Crystal	Symmetry	Functional	Mixing energy relative to K2Te and Na2Te in the Fm-3m structure [meV atom⁻¹]
KNaTe	F-43m	PET-MAD-S 1.6+D3(BJ) (machine-learned potential)	47.88